First-principles data

hybrid DFT (HSE06) run on Mg2BeCdS4 (space group R3m), Mn-on-Cd substitution (Mn_{Cd}) (site 1 of 2), 1 out of 6 (remark: doubtful: it includes the strain energy of another functional's geometry) finished: energy of substitution = -1.03 eV
SevenNet-l3i5 (machine-learned potential) run on Sc7NiI12 (space group R-3), neutral I vacancy (V_{I}) (site 1 of 2), 40-atom host supercell, chemical potentials taken from the elemental phases finished: formation enthalpy = 2.38 eV